formula; space group; theory; result
Ga3 Ge2 Ir1 Y3; P-62m; r²SCAN; bulk modulus B0 99 GPa
Ge3 La8 Sb3; C2; r²SCAN+rVV10; "La 5d electron count per atom (filled states) 2.1; centre of gravity of the occupied La 5d states with respect to the Fermi energy -2.08 eV; La 4f electron count per atom (filled states) 0.1; centre of gravity of the occupied La 4f states with respect to the Fermi energy -1.55 eV; Ge 4s electron count per atom (filled states) 1.4; centre of gravity of the occupied Ge 4s states with respect to the Fermi energy -7.81 eV"
Br2 Cs2 I4 Tc1; C2/m; r²SCAN+rVV10; absolute local spin moment on Tc including SOC 2.19 μB
Ag1 Ni5 Sc6; Cmmm; r²SCAN; "unscreened free-carrier plasma energy ħω_p 5.72 eV; minimum principal-axis bare plasma energy ħω_p,min 5.67 eV; lowest bulk plasmon energy 12.92 eV; plasmonic quality factor −ε1/ε2 at 633 nm 0.05; solar energy absorption of an opaque layer 41 %; luminous transmittance T_lum for a 10 nm thin film 47 %"